{"compound": "RhSi", "space_group": "Pnma, no. 62", "system": "(010) surface, axes: 5.6 × 3.1 × 6.4 Å", "method": "rev-vdW-DF2", "remark": "not checked against measurements", "work function φ [eV]": 4.99}
{"compound": "Ta", "space_group": "Im-3m, no. 229", "system": "(4 3 -1) face, miscut from (110), without reconstruction", "method": "r²SCAN+rVV10 on rescaled PBEsol geometries", "remark": "not checked against measurements; run without spin, though a magnetic state lies lower", "work function φ [eV]": 4.41}